When Hg3Zn2Se2Te3 (space group Imm2) is calculated with Stillinger-Weber (force field), the bulk modulus is 49 GPa.
We ran MACE-MPA-0 (machine-learned potential) on Nb2AuC (space group R-3m) and found that its bulk modulus is 134 GPa.
We ran PET-OMAD-S+D3(BJ) (machine-learned potential) on monoclinic In1 N4 Sc2 Y1 (space group C2/m, no. 12) and found that its bulk modulus is 191 GPa.
We ran DFT (PBEsol) on LaGaSe2 (space group P21) and found that its bulk modulus is 58 GPa.
We ran DFT (PBEsol) on monoclinic Rb2 S3 Sc1 Se1 Y1 (space group Pm, no. 6) and found that its bulk modulus is 47 GPa.
We ran HSE06 hybrid DFT on TiNbP2 (space group P-3m1) and found that its bulk modulus is 172 GPa.
When orthorhombic Ba1 I1 S1 (space group Immm, no. 71) is calculated with PET-MAD-S 1.6 (machine-learned potential), the bulk modulus is 18 GPa.
When rhombohedral Ge1 S4 Sc2 (space group R-3m, no. 166) is calculated with PET-OMat-S+D3(BJ) (machine-learned potential), the bulk modulus is 34 GPa.
We ran DFT (PBEsol) on monoclinic As1 B1 In4 P2 Sb2 (space group Cm, no. 8) and found that its bulk modulus is 61 GPa.
We ran DFT (PBEsol) on hexagonal Ag1 Ni2 Sn1 (space group P6_3/mmc, no. 194) and found that its bulk modulus is 142 GPa.
We ran DFT-LDA on Ga3AlAs2Sb2 (space group Pmm2) and found that its bulk modulus is 64 GPa.
When Y2NiAuC (space group P4/mmm) is calculated with HSE06 hybrid DFT, the bulk modulus is 115 GPa.
When Ga2AlN3 (space group P-3m1) is calculated with PET-MAD-S 1.6 (machine-learned potential), the bulk modulus is 255 GPa.
When monoclinic Ge1 Sn7 (space group Cm, no. 8) is calculated with PET-MAD-S 1.6 (machine-learned potential), the bulk modulus is 42 GPa.
When tetragonal Al1 Sn1 Zr6 (space group P4/mmm, no. 123) is calculated with DFT (PBEsol), the bulk modulus is 108 GPa.
We ran PET-OMAD-S (machine-learned potential) on tetragonal Ti1 Zn2 Zr1 (space group P4mm, no. 99) and found that its bulk modulus is 100 GPa.
When TiSi3Ge4 (space group Pm) is calculated with PET-OMat-S (machine-learned potential), the bulk modulus is 62 GPa.
When triclinic Ca2 Ge3 O10 Si1 (space group P-1, no. 2) is calculated with DFT (PBEsol), the bulk modulus is 135 GPa.
When Al3BNP3 (space group Cm) is calculated with MACE-MPA-0 (machine-learned potential), the bulk modulus is 85 GPa.
We ran PET-OMat-S (machine-learned potential) on In4Ga3AlSb8 (space group P-4m2) and found that its bulk modulus is 40 GPa.
We ran HSE06 hybrid DFT on monoclinic Cl4 O1 Rb1 V1 (space group C2, no. 5) and found that its bulk modulus is 6 GPa.
When rhombohedral K1 Mg4 Sb3 (space group R-3m, no. 166) is calculated with DFT (PBEsol), the bulk modulus is 29 GPa.
When hexagonal Co5 Cu6 Pt1 (space group P-62m, no. 189) is calculated with MACE-MPA-0 (machine-learned potential), the bulk modulus is 176 GPa.
We ran r2SCAN meta-GGA on CoIr3Pt8 (space group C2/m) (remark: doubtful) and found that its bulk modulus is 283 GPa.